Simulation summary

Task: estimate the harmonic transition-state theory on RPBE//rev-vdW-DF2 result for the reaction RhCp(CO)* → Rh(Cp)* + CO* on Rh(111).
Answer: log10 of the forward rate coefficient in s⁻¹ at 200 °C 13.0, log10 of the forward rate coefficient in s⁻¹ at 300 °C 13.1, log10 of the forward rate coefficient in s⁻¹ at 400 °C 13.1 and log10(k_rev/s⁻¹) at 300 °C, per site at unit coverages 6.6

Task: estimate the harmonic transition-state theory on r²SCAN+rVV10//rev-vdW-DF2 result for the reaction MoHO2Br* + H* → MoO2Br* + H2* on the Mo(110) surface (remark: the same calculation in rev-vdW-DF2 missed its lab check on barriers).
Answer: log10 k_fwd (s⁻¹ per site, unit coverages) at 200 °C 0.5, log10 k_fwd (s⁻¹ per site, unit coverages) at 300 °C 2.8, log10 k_fwd (s⁻¹ per site, unit coverages) at 400 °C 4.5 and log10(k_rev/s⁻¹) at 300 °C, per site at unit coverages 10.2